amorphous Sr0.8Hf0.2O1.2 on InGaP2 by dielectric-dependent PBE0 (remark: a learned potential made the glass; this method failed its lab check) => calculated band gap of the dielectric 4.817 eV
a-ZrO₂ covered by largely disordered AgPb by r²SCAN (remark: a learned potential made the glass; this method failed its lab check) => effective work function of the metal on the dielectric 3.974 eV
1L-PtS₂/1L-MoSeTe by r2SCAN+rVV10 => binding energy Eb 16.04 meV/Å², interlayer spacing 3.637 Å, potential step due to the interface dipole 0.174 eV
film of Zr (0001) (P6₃/mmc) on KErTe₂ (0001) (R-3m) by r2SCAN+rVV10 (remark: this method failed a lab check: work of separation) => separation work 0.31 J/m^2
film of Ti₃Al (0001) (P6₃/mmc) on Ti₃SiC₂ (0001) (P6₃/mmc) by r2SCAN+rVV10 => separation work 4.29 J/m^2, shortest film–substrate distance 2.40 Å, Φ(Ti₃Al) − Φ(Ti₃SiC₂) -0.48 eV
MoIr on an InP (110) substrate by r²SCAN => interfacial energy 0.94 J/m^2
a-AlO₁.₂₉N₀.₁₄/AlGaAs₂ heterojunction by dielectric-dependent PBE0 (remark: a learned potential made the glass; this method failed its lab check) => calculated band gap of the dielectric 6.479 eV
MnBr₂ (2L) by r2SCAN+rVV10 (remark: this method failed a lab check: normal stiffness) => layer-breathing force constant per unit area (Kz) 40.4 GPa/nm
amorphous Ta0.7Ga0.3O2.2 on 4H-SiC by r2SCAN with hybrid band edges (remark: a learned potential made the glass; this method failed a lab check: barrier for electrons) => conduction-edge offset (Ta₀.₇Ga₀.₃O₂.₂ relative to 4H-SiC) 0.541 eV
MoS₂ (0001) (P6₃/mmc)/BP (111)B (F-43m) interface by r2SCAN+rVV10 with HSE06 band edges => hole barrier from MoS₂ into BP 0.36 eV, electron barrier from BP into MoS₂ -0.14 eV
interfacial O interstitial in the C49-TiSi₂(010)/Si(001) contact, at a coverage of 1.69 × 10¹⁴ atoms cm⁻² by r²SCAN (remark: another sort of site lies lower; the contact is strongly strained; an idealized interface; this method failed its lab check) => segregation energy from bulk Si -0.92 eV, E_interface − E_bulk(C49-TiSi₂) of the dopant -3.28 eV, partition energy, bulk C49-TiSi₂ minus bulk Si 2.36 eV
film of CuScS₂ (11-20) (P3m1) on BaCeO₃ (010) (Pnma) by r2SCAN+rVV10 => separation work 1.44 J/m^2, shortest film–substrate distance 1.98 Å, interface dipole potential step ΔV 2.98 eV
Ga₂O₃ (01-12) (R-3c)/4H SiC (11-20) interface by r2SCAN+rVV10 with HSE06 band edges => hole barrier from Ga₂O₃ into SiC -2.31 eV, electron barrier from SiC into Ga₂O₃ -0.82 eV
film of Ti₄O₅ (100) (I4/m) on PbSe (100) (Fm-3m) by r2SCAN+rVV10 (remark: this method failed a lab check: work of separation) => separation work 1.33 J/m^2
film of Mo (110) (Im-3m) on YF₃ (010) (Pnma) by r2SCAN+rVV10 => shortest film–substrate distance 2.25 Å, interface dipole potential step ΔV 0.98 eV
La5Si3 on Si(001), with segregated Ir by r²SCAN => interfacial energy -0.21 J/m^2